* HT-clinoenstatite magnesium metasilicate, +2% uniaxial strain along [010]: HSE06@PBE computed E_g^dir 6.619 eV [lab value: unstrained MgSiO3 (enstatite, Pbca): band gap = 8.8 eV (300 K, normal-incidence specular reflectance)]